* MoAs2 in C2/m, substitutional Ca on the Mo site, dopant: Ca, 8.33%: DFT (PBEsol) density of states within about 0.4 eV of the Fermi level 0.389 states/eV per atom
* ScTiAg4 in P4/mmm, Pd substituting for Ag (next to 5 Ag, 4 Sc and 1 Ti), 1 in 16: r2SCAN meta-GGA substitution energy -1.1 eV
* BaTiN2 in P4/nmm, neutral Ti vacancy, 32-atom cell: DFT (PBEsol) (remark: doubtful: the moment doesn't fit the electron count, so bands are partly filled on this k-mesh) net spin moment of the cell 0.858 μB, largest spin moment on one atom 0.943 μB
* PtSSe in P-3m1, 2D sheet, 1L nanosheet: r2SCAN+D3(BJ) cleavage energy 0.4 J/m2
* Sc4NS in C2/m, C substituting for S, 1 in 6: HISS density of states within about 0.4 eV of the Fermi level 0.439 states/eV per atom
* Pt2Ta5Ti in P-4m2, neutral Ti monovacancy, cell size N_atoms = 32: r2SCAN meta-GGA density of states within about 0.4 eV of the Fermi level 0.709 states/eV per atom
* orthorhombic perovskite AlScO3, substitutional Br on the O site (site 1 of 2), 1 out of 24: HSE06 hybrid DFT net spin moment of the cell 1 μB
* PtPS(110) surface in P213, 8.2-Å-thick slab: MS-B86bl density of states within about 0.2 eV of the Fermi level 0.299 states/eV per atom
* Zn4STe3 in Amm2, neutral Te-on-Zn antisite defect (next to 1 S and 3 Te), cell size N_atoms = 32: AM05 calculated widest gap near the Fermi level 0.464 eV, calculated gap between filled and empty levels 0.464 eV
* SnPbSSe in Pm, 2D sheet, 1L nanosheet: HISS (remark: doubtful) ionization energy 5.5 eV
* Na5NpO6 in C2/m, Cl substituting for O (site 1 of 2), 1 in 18: HSE06 hybrid DFT calculated gap between filled and empty levels 2.745 eV, net spin moment of the cell 1 μB, largest spin moment on one atom 1.244 μB
* Ta4W5 in I4/mmm: DFT (PBEsol) volume 16 Å³/atom
* Ta3NbV6Si6 in Amm2, Pb substituting for V (14-fold site), 8.33% Pb: DFT (PBEsol) density of states within about 0.4 eV of the Fermi level 0.728 states/eV per atom
* RuV2(001) surface in Cmcm, 6.3-Å-thick slab: MACE-MPA-0 (machine-learned potential) surface energy 2.5 J/m2
* P2Te3 in C2/m: PBEsol+D3(BJ) density of states within about 0.4 eV of the Fermi level 0.211 states/eV per atom
* Pd4RhCa5(101) surface in P4/mmm, 10.3-Å-thick slab: DFT (PBEsol) surface energy 1.1 J/m2